Simulation summary

Formula & Symmetry & Case & Method & Result \\
\hline
Ru4Pt & I4/mmm & - & PBE & density ρ 14.04 g/cc; mean nearest-neighbour distance 2.634 Å; lattice parameter a 2.710 Å; c-axis lattice parameter 19.31 Å; mean bond length between the Pt site and its 12 nearest neighbours 2.768 Å \\
In$_{3}$N$_{2}$As & Imm2, no. 44 & +1% (001) biaxial strain & PBEsol & volume per atom 19.0 Å³/atom \\
Li$_{2}$SrTaNbSe$_{7}$ & Cmmm, no. 65 & - & MACE-MPA-0 (machine-learned potential) & lowest zone-centre optic mode frequency (negative when imaginary) -87.59 1/cm \\
Co$_{2}$Cu$_{2}$Al & Imm2, no. 44 & - & PBEsol & density of states within about 0.2 eV of the Fermi energy 0.643 states/eV per atom; near-E$_{F}$ spin polarization -43.01 %; maximum site-projected spin moment 1.599 μ_B \\